DFT results

At the r²SCAN level, the recoil ejection of SiH3 from the surface of Si(111), with one H on each top Si atom, then modified (added HCl: 3.5 per nm²) (kick along the outward normal to the group SiH3 as a whole, which has 1 Si-Si bond to the surface and whose Si lies 0.89 Å below the highest atom, 1.15 nm² cell at 0 K) shows a length of its Si-Si bond to the surface (before the kick) of 2.35 Å, a mean Si-H bond length within the group (before the kick) of 1.48 Å and a total Bader charge of the group (before the kick) of 0.11 e.